DFT results

According to ωB97M-V//ωB97X-D3(BJ), the reactant complex of the gas-phase ligand exchange WO2Cl2 + SiH3N(CH3)2 → WO2(N(CH3)2)Cl + SiH3Cl (singlet) (remark: not checked against measurements) has a 298 K enthalpy referenced to the isolated reactants of -75.7 kJ/mol.
At the RPBE//rev-vdW-DF2 level, the reaction AlH(CH3)2F* + TiF3* → Al(CH3)2F* + TiHF3* on Al-terminated Al3Ti(110) shows an activation energy E_a (reference: reactants adsorbed separately) of 0.36 eV.
At the r²SCAN+rVV10 level, the band of the antisymmetric Si-Cl stretch of Cl bonded to Si (one mode per cell) at the reacting site after the step O-H* + SiHCl3 → O-SiHCl2* + HCl on amorphous SiO2 with 4.1 OH/nm² (1.5 nm² cell) (remark: not checked against measurements; one small patch, and a learned potential made the glass; the product may have lower forms) shows an IR band intensity per simulation cell (electric field along the surface normal) of 33 km/mol.
According to DFT (LDA), rutile TiO2 ((101) film strained 50% of the way to the lattice of RhO2, space group P21/c) (remark: not checked against measurements) has a strain energy relative to the unstrained cell of 4.4 meV per formula unit, an in-plane stress (σ_xx + σ_yy)/2 (tensile positive) of -3.0 GPa, an in-plane strain ε_∥ applied via the basal lattice parameter (> 0 for tension) of -1.35 % and an in-plane lattice-mismatch strain via c (negative if compressive) of 2.43 %.
At the ωB97M-V/C-PCM//B3LYP-D4 level, hydrolytic Si–N bond scission by H3O⁺ in aqueous acid for silicon oxynitride modeled as the Si(NHSiH3)(OSiH3)(OH)-NHSiH3 cluster (3 further explicit waters, etchant at 1 mol/L, a second alternative to the lowest path found, associative path) (remark: this method missed its lab check; ωB97M-V's Si-N barriers are far below those from measured etch rates) shows a Gibbs free energy barrier at 25 °C (largest rise from the reactants or any preceding minimum) of 53.6 kJ/mol.
According to r²SCAN-D4//ωB97X-D3(BJ), the gas-phase dissociative electron attachment e⁻ + AsMe2(iPr) → AsMe(iPr)⁻ + CH3 (remark: not checked against measurements) has a thermochemical reaction threshold ΔE(0 K) of 1.81 eV.
At the scalar-relativistic Hartree-Fock level, the Ar + As system (two neutral atoms in free space) (lowest electronic state found, classical scattering by the repulsive part of the potential, by centre-of-mass energy) (remark: not checked against measurements) shows a transport cross section at 100 eV of 3.94 Å², a transport cross section at 300 eV of 2.25 Å², a transport cross section at 1000 eV of 1.09 Å² and a transport cross section at 3000 eV of 0.527 Å².
At the r²SCAN+rVV10 level, the reaction HBr(g) → Br(surface) + 1/2 H2(g) on Ir(111) surface carrying 5.2 adsorbed bromine atoms per nm², with no termination before adsorption (0.76 nm² cell) (remark: this method missed its lab check) shows a mean ΔE_rxn from zero up to this coverage of -1.47 eV.
According to HSE06-D3(BJ)//r²SCAN+rVV10, the etch step *Al + *OH + HBr(g) → *Al-Br + H2O(g) (HBr turning OH into H2O) on amorphous Al2O3 with an OH coverage of 7.2 nm⁻² (1.11 nm² cell) (remark: not checked against measurements; a better way to the gas may need less; one patch of a glass that a learned potential made; other bonds change too; the surface is metastable, as it has a lower form) has a desorption energy of the volatile product of 0.45 eV.
At the ωB97M-V//ωB97X-D3(BJ) level, gaseous Ru(C4H6)(CO) (name: (butadiene)(carbonyl)ruthenium) shows a cation energy change on optimisation from the neutral molecule's geometry of -0.69 eV and a negative-ion energy change on relaxing from the neutral's geometry of -0.25 eV.
According to scalar-relativistic CCSD(T), the Si + Rb system (two neutral atoms in free space) (lowest electronic state found, spin-unrestricted) (remark: unlike r2SCAN's) has a difference between the numbers of majority- and minority-spin electrons at 0.45 Å of 1, a difference between the numbers of majority- and minority-spin electrons at 0.6 Å of 1, a difference between the numbers of majority- and minority-spin electrons at 1 Å of 1 and a difference between the numbers of majority- and minority-spin electrons at 2.2 Å of 1.
According to DFT-HSE06, an As vacancy in zinc blende gallium monoarsenide (charge +2, spin 1/2, about C3v symmetry, nucleus: As with 4 Ga at 2.41 to 2.48 Å, 2.41 Å from the atom with the most spin, mean of 3 alike) (remark: this charge is never the stable one; the isotropic part lacks core polarization; in a test radical the isotropic part was over 25% off the all-electron value) has a ⁷⁵As hyperfine principal component A_1 (ordered by increasing magnitude) of -3.57 MHz, an intermediate-magnitude principal value of the ⁷⁵As hyperfine tensor of -5.26 MHz and an arsenic-75 hyperfine tensor eigenvalue with the largest absolute value of 12.1 MHz.
According to r²SCAN+rVV10, the reaction Si-H + H2 → Si-H + H2 of one molecule with one Si-H bond in hydrogenated amorphous silicon, with 10% H (modelled as H12Si108) (mean over 3 typical bonds) (remark: barely checked against measurements; a learned potential made the glass; probably about 0.2 eV too low, to judge by coupled cluster on molecules) has a transition-state energy above the molecule's lowest state beside the bond of 2.29 eV.
According to r²SCAN-D4//ωB97X-D3(BJ), the fragmentation of an isolated Ru(CO)5 molecule into Ru(CO)4⁻ and CO upon electron attachment (remark: not checked against measurements) has a thermochemical reaction threshold ΔE(0 K) of -0.63 eV.
According to ωB97M-V/SMD//B3LYP-D4 with no outer waters, [PtCl3(OH)]2- in aqueous media (square planar, singlet) has an intrinsic atomic orbital partial charge on platinum of 0.60 e, a mean IAO partial charge on the Cl ligands of -0.65 e, an IAO charge on the hydroxide ligand of -0.66 e and an IAO partial charge of the most positively charged hydrogen atom of 0.360 e.
At the r²SCAN+rVV10//rev-vdW-DF2 level, vanadium disilicide(10-10) surface (P6_222) (outer planes as cut: Si2/V/Si2/Si at depths of 0.0/0.6/1.3/1.9 Å) (remark: not checked against measurements) shows a surface formation energy (at mid-range chemical potentials) of 2.64 J/m^2.